Computed values

With PET-OMat-S (machine-learned potential), we obtain for HfTaNb₂O₈ in C2/m, #12 a softest optical mode frequency at q = 0 (negative if unstable) of -213.0 1/cm.

Calculations on TiCu₂Al in Pm-3m, #221 with PBEsol+DMFT yield a theoretical electronic band gap of 0.0 eV.

Calculations on C₆H₁₈AlCl₃N₂ in Pnma, #62 (-1% uniaxial strain parallel to [100]) with rVV10 yield an effective mass of electrons of 1.32 m_0.

Calculations on V6C3B in R3 with PET-OMAD-S (machine-learned potential) yield a softest optical mode frequency at q = 0 (negative if unstable) of 211.9 1/cm.

Calculations on CaS₂C₂O₆F₆ in R-3, #148 with HSE06+D3(BJ) yield a theoretical electronic band gap of 8.6 eV.

With DFT (r2SCAN), we obtain for YSi2 in C2/m an average DOS within approximately ±0.2 eV of the Fermi level of 0.208 states/eV per atom, a shear modulus (VRH average) of 59.98 GPa, an aggregate Young's modulus Y (VRH) of 148.2 GPa, a structural energy difference relative to the I41/amd form of -22.25 meV/atom, a polycrystalline Poisson's ratio ν (Hill average) of 0.235 and a longitudinal wave velocity of the polycrystalline aggregate of 6.538 km s⁻¹.

With AK13, we obtain for Tl₃TeO₃F₃ in R3, #146 an effective mass of electrons of 0.75 m_0.

With DFT (r2SCAN), we obtain for C₁₈H₈N₄O₂ in C2/m, #12 (under an applied pressure of 2 GPa) a reciprocal of the direction-averaged inverse hole effective mass of 1.693 m_0.